Computed values

PBE run on bct elemental tin (#139), (1 0 0)-oriented surface, 10.9 Å thick film finished: surface energy = 0.36 J/m2; vs experimental value: Sn (I41/amd): mean surface energy 0.685 J/m² (solid-vapour, at the melting point)
PBEsol run on WGeSi (Cmcm), (001) surface, 6.9 Å film finished: surface energy = 2.17 J/m2
vdW-DF-C09 run on monoclinic Fe1 S4 Ti2 (#12), (0 0 1)-oriented surface, 15.2 Å thick film (remark: doubtful: it includes the strain energy of another functional's geometry) finished: surface energy = 1.99 J/m2
r2SCAN run on Fe2P-type Pt2Ge (#189), (10-10)-oriented surface, 5.9 Å thick film (remark: doubtful: it includes the strain energy of another functional's geometry) finished: surface energy = 1.49 J/m2
MS2 run on layered hexagonal aluminium nitride, (10-10)-oriented surface, 11.4 Å thick film (remark: doubtful: it includes the strain energy of another functional's geometry) finished: surface energy = 2.03 J/m2
PBEsol run on FeCoNi2B2 (Fmm2), (110) surface, 3.6 Å film finished: surface energy = 2.78 J/m2
optB88-vdW run on collapsed tetragonal calcium iron arsenide, (1 0 0)-oriented surface, 7.9 Å thick film (remark: doubtful: it includes the strain energy of another functional's geometry) finished: surface energy = 1.65 J/m2
PBEsol run on MgCd2ZnO4 (P3m1), (11-20) surface, 6.8 Å film finished: surface energy = 0.85 J/m2
PBE run on cubic In (indium metal) (#229), (0 0 1)-oriented surface, 11.5 Å thick film finished: surface energy = 0.39 J/m2; vs experimental value: In (phase not stated): mean surface energy 0.674 J/m² (high temperature, printed temperature unit doubtful)
SevenNet-0 (machine-learned potential) run on cubic Ga1 Ir1 Li2 (#216), (1 1 0)-oriented surface, 8.4 Å thick film finished: surface energy = 0.82 J/m2
PBE run on trigonal Al1 B1 N2 (#156), (11-20)-oriented surface, 4.3 Å thick film (remark: doubtful: it includes the strain energy of another functional's geometry) finished: surface energy = 1.44 J/m2
rev-vdW-DF2 run on perovskite sodium magnesium trifluoride (#62), (0 0 1)-oriented surface, 8.0 Å thick film (remark: doubtful: it includes the strain energy of another functional's geometry) finished: surface energy = 0.73 J/m2
PET-OMat-S (machine-learned potential) run on orthorhombic iron tetraboride, (0 1 0)-oriented surface, 10.5 Å thick film finished: surface energy = 3.78 J/m2
PBE run on rhombohedral Mg1 O2 Zn1 (#166), (11-20)-oriented surface, 4.6 Å thick film finished: surface energy = 1.82 J/m2
PET-MAD-S 1.6 (machine-learned potential) run on monoclinic Hf1 Si2 Zr1 (#11), (0 1 0)-oriented surface, 3.8 Å thick film finished: surface energy = 1.96 J/m2
r2SCAN run on H4NF-I, (10-10)-oriented surface, 7.5 Å thick film finished: surface energy = 0.20 J/m2
PBE+U+D3(BJ) run on tetragonal Cu2 F5 Na3 (#139), (1 1 0)-oriented surface, 4.8 Å thick film (remark: doubtful: it includes the strain energy of another functional's geometry) finished: surface energy = 0.54 J/m2
PET-OMat-S (machine-learned potential) run on PdSn4 (Ccce), (001) surface, 9.8 Å film finished: surface energy = 0.56 J/m2
r2SCAN run on tetragonal P1 Sn1 Sr1 (#129), (1 0 0)-oriented surface, 10.8 Å thick film (remark: doubtful: it includes the strain energy of another functional's geometry) finished: surface energy = 0.74 J/m2
PBEsol run on TiS (P63/mmc), (10-10) surface, 5.5 Å film (remark: doubtful: it includes the strain energy of another functional's geometry) finished: surface energy = 1.18 J/m2
WC run on Pt2GeSi (Pmn21), (100) surface, 5.5 Å film (remark: doubtful: it includes the strain energy of another functional's geometry) finished: surface energy = 1.58 J/m2
LDA run on 2H-copper indium oxide, (11-20)-oriented surface, 8.3 Å thick film (remark: doubtful: it includes the strain energy of another functional's geometry) finished: surface energy = 1.11 J/m2
PBEsol run on monoclinic C3 Si5 (#8), (0 1 0)-oriented surface, 6.4 Å thick film finished: surface energy = 1.26 J/m2
WC run on YScN2 (P4/mmm), (110) surface, 7.1 Å film (remark: doubtful: it includes the strain energy of another functional's geometry) finished: surface energy = 1.19 J/m2
BLYP+D3 run on rhombohedral Al4 Ga1 Sb5 (#160), (11-20)-oriented surface, 8.7 Å thick film (remark: doubtful: it includes the strain energy of another functional's geometry) finished: surface energy = 0.70 J/m2
SevenNet-0 (machine-learned potential) run on rhombohedral Cd1 Hg1 S1 Te1 (#160), (11-20)-oriented surface, 4.4 Å thick film finished: surface energy = 0.06 J/m2
PET-OMat-S (machine-learned potential) run on tetragonal Ca1 Ge2 Ni2 (#139), (1 0 0)-oriented surface, 8.1 Å thick film finished: surface energy = 1.07 J/m2
CHGNet 0.3.0 (machine-learned potential) run on rhombohedral Cu1 Fe1 (#166), (11-20)-oriented surface, 6.2 Å thick film finished: surface energy = 1.48 J/m2
PBEsol run on trigonal Ga2 In1 P2 Sb1 (#156), (11-20)-oriented surface, 6.1 Å thick film finished: surface energy = 0.50 J/m2
PBEsol+D3(BJ) run on orthorhombic Al1 As1 Ga2 Sb2 (#44), (1 0 0)-oriented surface, 4.3 Å thick film (remark: doubtful: it includes the strain energy of another functional's geometry) finished: surface energy = 0.75 J/m2
PET-MAD-S 1.6+D3(BJ) (machine-learned potential) run on rhombohedral Br2 Cl3 K5 (#166), (11-20)-oriented surface, 9.0 Å thick film finished: surface energy = 0.36 J/m2
SevenNet-0 (machine-learned potential) run on IrCoGeSi (P21), (001) surface, 14.1 Å film finished: surface energy = 0.97 J/m2